compound; space group; case; theory; remark; result
CuNb₄; Fmmm; same cell size and shape as Nb₄Au; r²SCAN; -; lowest q = 0 optical phonon frequency ν_opt (minus sign if imaginary) 63.27 cm⁻¹
ordered Cd₀.₅Hg₀.₅Te₀.₅Se₀.₅; Cm; same cell size and shape as MgHgTeSe; PET-MAD-S 1.6 (machine-learned potential); without LO-TO splitting; highest-frequency Γ mode without LO–TO splitting 184 cm⁻¹
Al₂AuNb; P4/mmm; (100) biaxial strain, ε = +1%; r²SCAN; -; "unit-cell parameter c 3.795 angstrom; density ρ 8.775 g/cc; mean nearest-neighbor separation 2.794 angstrom; minimum first-shell coordination distance d_min of Al 2.794 angstrom; longest Al bond length in the first coordination shell 2.928 angstrom; (100) out-of-plane strain -0.930 %"
TaTi₂C₃; Immm; -; r2SCAN+SOC; -; volume 10 Å³ per atom
BaMgS2O8; R-3; -; HSE12; -; calculated lowest direct bandgap 8.787 eV
PbCsCO₃F; P6̄m2; -; EV93; -; "orientationally averaged electronic relative permittivity εr,∞ 3.135; n_avg (long-wavelength limit, mean over directions) 1.771; birefringence Δn (ne − no) -0.143"
Pt₄MoCr; P4/mmm; -; r²SCAN; -; "N(E) within ~0.4 eV of EF 0.836 states/eV per atom; maximum zone-centre phonon frequency ω_max of the modelled cell 284.7 cm⁻¹"
Rh7Pt; Fm-3m; -; r²SCAN; -; N(E) within ~0.2 eV of EF 1.400 states/eV per atom
Ba3Zn2O5; Immm; -; r2SCAN+rVV10; -; ΔHf -2.3 eV/atom
ZnAg₂Sc₃; P4/mmm; -; PBEsol; -; "elastic stiffness constant C33 116.3 GPa; elastic stiffness constant C44 55.94 GPa; ν (Hill average) 0.313; longitudinal sound velocity vl (polycrystalline) 4.778 km s⁻¹; aggregate shear-wave velocity VS 2.491 km s⁻¹; θD from elastic constants 311.6 K"
Rh₄TaMg₃; R3̄m; -; LDA; -; volume 14 Å³ per atom
Bi₂ScLi₃; P3̄m1; -; PET-OMat-S (machine-learned potential); -; lowest q = 0 optical phonon frequency ν_opt (minus sign if imaginary) 64.28 cm⁻¹
B₂NP; Pmn2₁; [100], [010] shear strain component = +5.4%; GFN1-xTB (tight binding); -; calculated lowest direct bandgap 1.661 eV
GaY₂Si; Pm; -; LDA; doubtful: it includes the strain energy of another functional's geometry; energy relative to the composition-weighted average of YGa and YSi in their Cmcm forms -21.36 meV per atom
Nb₄CN₃; Amm2; -; PBEsol; -; volume 11 Å³ per atom
NbPdCu4; F-43m; -; optB86b-vdW; -; volume 13 Å³ per atom